Simulation summary

formula  space group  case  theory  remark  result
Mg2VI6  P-31m  -  r2SCAN+D3(BJ)  doubtful  mh* (harmonic average over directions) 2.271 mₑ
BaZrSn2O7  C2  -  HSE06 hybrid DFT  -  mh* (harmonic average over directions) 2.041 mₑ
CdI2-type silicon disulfide  P-3m1  -  r2SCAN+D3(BJ)  doubtful: two programs disagree under rVV10  mh* (harmonic average over directions) 0.505 mₑ
Na3Bi3ZrS8  R-3m  -  r2SCAN+rVV10  doubtful  mh* (harmonic average over directions) 0.504 mₑ
MgBeSe2  I-42d  -  r2SCAN+D3(BJ)  -  mh* (harmonic average over directions) 0.566 mₑ
Cs2GeSeTe  P21/m  -  r2SCAN meta-GGA  -  mh* (harmonic average over directions) 0.523 mₑ
ZrPtSSe3  Pm  2D sheet, 1 ML  r2SCAN+D3(BJ)-ATM  doubtful  mh* (harmonic average over directions) 0.361 mₑ
Sc2In2Ga3N7  Cm  -  r2SCAN meta-GGA  doubtful  mh* (harmonic average over directions) 0.718 mₑ
MgHgGePbP4  I-4  -  MS1  -  mh* (harmonic average over directions) 0.111 mₑ; mixing enthalpy with respect to I-4 Hg2GePbP4 and I-4 Mg2GePbP4 -1.161 meV atom⁻¹
Mg8Ta3NbO18  P3  -  GGA-PBEsol  doubtful  mh* (harmonic average over directions) 2.989 mₑ
ZnAlPS  R3m  -  mTASK  -  mh* (harmonic average over directions) 0.427 mₑ
BaCa4Te5  C2/m  -  GGA-PBEsol  -  mh* (harmonic average over directions) 0.319 mₑ